Computed values

r²SCAN+rVV10 run on low-cristobalite SiO₂ (101) facet terminated by single silanols at 4.9/nm², Nb atom (bonded to 5 Cl, and to O of the surface) of intact adsorbed NbCl5, θ = 0.61 nm⁻² finished: minimum Nb–Cl bond length = 2.26 angstrom, longest Nb–Cl bond = 2.37 angstrom, niobium–oxygen bond distance to the surface = 2.31 angstrom, height h above the top non-H atom of the adsorbate-free slab = 1.9 angstrom